Within HSE06, monoclinic Ga6NSb2PAs2 (space group Pm, monoclinic) is found to have a density of states within about 0.4 eV of the Fermi level of 0.075 states/eV per atom.